crystal  space group  theory  result
orthorhombic SnHgSe  Cmme  r2SCAN+rVV10  d_NN(Sn–Se) 2.76 Å; nearest-neighbour Hg–Hg distance 2.96 Å
tetragonal In4Ba  I4/mmm  r2SCAN  hyperbolic spectral bandwidth Δ(ħω) 0.17 eV; average imaginary part of the interband relative permittivity (800–2500 nm) 29